{"formula": "PdCuNiSn", "sg": "#216", "xc": "LDA", "remark": "doubtful: it includes the strain energy of another functional's geometry", "formation energy [eV per atom]": -0.14}
{"formula": "CuPt-ordered Ga2PAs", "sg": "R3m", "case": "+2.25% biaxial strain in the (0001) plane", "xc": "PET-MAD-S 1.6 (machine-learned potential)", "energy relative to the unstrained cell [meV/atom]": 10.56, "mean in-plane stress, positive in tension [GPa]": 3.385}